We ran harmonic transition-state theory on RPBE//rev-vdW-DF2 on the reaction Mo(NH3)(CO)* → Mo(CO)* + NH3* on Mo/N-terminated β-Mo2N(001) (remark: the program warned about an electronic state) and found that its base-10 logarithm of the per-site reverse rate constant in s⁻¹ at 300 °C and unit coverages is 5.8.

We ran harmonic transition-state theory on optB88-vdW//rev-vdW-DF2 on SiH2Cl2* → SiH2Cl* + Cl* on Rh(211) (remark: the same calculation in rev-vdW-DF2 missed its lab check on barriers; a bond is so stretched that an adsorbate may be little more than its pieces; it probably has a faster way to split; the saddle is mainly another motion than the bond's breaking; further bonds break past the saddle) and found that its base-10 logarithm of the per-site reverse rate constant in s⁻¹ at 300 °C and unit coverages is -6.2.